{"compound": "ZrTiN2H2", "space_group": "P4mm", "method": "PBEsol", "optical reflectance for 589 nm light [%]": 38.02, "k (589 nm)": 0.731, "RI at 193 nm": 2.666, "k (193 nm)": 2.124}
{"compound": "ZnYInGeN4", "space_group": "C2", "method": "TASK", "optical reflectance for 589 nm light [%]": 17.43, "RI at 589 nm": 2.433, "k (589 nm)": 0.000, "RI at 193 nm": 2.572, "k (193 nm)": 1.294}
{"compound": "LaBiO2I2", "space_group": "P4mm", "method": "TASK", "optical reflectance for 589 nm light [%]": 15.45, "RI at 589 nm": 2.295, "k (589 nm)": 0.000, "RI at 193 nm": 2.165, "k (193 nm)": 1.780}
{"compound": "BaMoO4", "space_group": "C2/c", "system": "Ge substituting for Mo, 1 in 4", "method": "PBEsol", "optical reflectance for 589 nm light [%]": 10.82, "RI at 589 nm": 1.980, "k (589 nm)": 0.028, "RI at 193 nm": 2.276, "k (193 nm)": 0.695}
{"compound": "PbSi2C3", "space_group": "P3m1", "system": "substitutional Ga impurity at the Si site (site 1 of 4), 1 in 12", "method": "PBEsol", "optical reflectance for 589 nm light [%]": 30.39, "RI at 589 nm": 3.348, "k (589 nm)": 0.578, "RI at 193 nm": 2.538, "k (193 nm)": 2.748}
{"compound": "Ag6GeSO8", "space_group": "I41/amd", "method": "r2SCAN", "optical reflectance for 589 nm light [%]": 18.57, "RI at 589 nm": 2.468, "k (589 nm)": 0.311, "RI at 193 nm": 1.739, "k (193 nm)": 0.686}
{"compound": "TiAl3Ir4Co16", "space_group": "P-43m", "method": "PBEsol", "remark": "doubtful", "optical reflectance for 589 nm light [%]": 63.13, "RI at 589 nm": 3.374, "k (589 nm)": 4.180, "RI at 193 nm": 1.492, "k (193 nm)": 1.841}
{"compound": "Pt9CuIn2", "space_group": "P4/mmm", "system": "neutral Pt vacancy (site 4 of 4), 24-atom cell", "method": "PBEsol", "optical reflectance for 589 nm light [%]": 66.85, "RI at 589 nm": 2.764, "k (589 nm)": 4.380, "RI at 193 nm": 1.683, "k (193 nm)": 1.740}